Simulation summary

LaCrCl₂F₄ [I4/mmm, no. 139], under biaxial strain of +1% in the (001) plane by HSE -> largest spin moment on one atom 2.588 μB
SrEuAg4Sn4 [P4mm] by GGA-PBEsol -> magnetic moment 0.69 μB/atom
CdFeC2O6 [R-3], spins ferromagnetic by r2SCAN+rVV10 -> largest spin moment on one atom 3.583 μB
CrMnO₃ [Pna2₁, no. 33] by PBE+U -> volume 10.2 Å³/atom
Hf2Ti2NbN5 [R-3m] by rev-vdW-DF2 -> density of states within about 0.2 eV of the Fermi level 0.348 states/eV per atom
MnNi₂Co [I4/mmm, no. 139] by PBEsol+SOC -> magnetic moment 1.21 μB/atom
delta′-Ti₂N, under biaxial strain of +0.75% in the (110) plane by r²SCAN -> strain normal to the (110) plane -0.609 %
CrMo3C2N2 [P-6m2] by GGA-PBEsol -> formation energy -0.38 eV/atom
La₂TiN₂Te₂ [I4/mmm, no. 139], cell parameters taken from La₂TiN₂Se₂ by LDA -> density of states within about 0.2 eV of the Fermi level 0.081 states/eV per atom
TiAu₄ [Pnma, no. 62] by HSE -> volume 16.9 Å³/atom
Hf₃SSeTe₄ [P3m1, no. 156], at a pressure of 4 GPa by r2SCAN+D3(BJ) -> density of states within about 0.2 eV of the Fermi level 0.192 states/eV per atom
HgMoF₆ [P6₃/mmc, no. 194] by rev-vdW-DF2 (remark: doubtful) -> lattice constant a 5.606 Å, lattice constant c 10.80 Å
Ag₂MnSiS₄ [I-42m, no. 121], magnetic ordering: 120° spiral by GGA-PBEsol -> mean distance to the nearest neighbour 2.263 Å
HfMo₅ [Cmmm, no. 65] by WC -> density of states within about 0.2 eV of the Fermi level 0.475 states/eV per atom
ZrSe₂O₆ [P-3m1, no. 164], +3% biaxial (0001) strain at constant perpendicular cell length by rev-vdW-DF2 -> hole mass (harmonic mean over directions) 1.918 m_e, energy relative to the unstrained cell 15.70 meV/atom, mean in-plane stress, positive in tension 5.310 GPa
MgTaCo₄Ga₂ [P4/mmm, no. 123] by GGA-PBEsol -> magnetic moment 0.14 μB/atom